First-principles data

Calculations on hcp nickel in #194 (no spin) with r2SCAN (remark: doubtful: it includes the strain energy of another functional's geometry) yield a ΔE relative to the ferromagnetic (FM) start of 108.7 meV per Ni atom.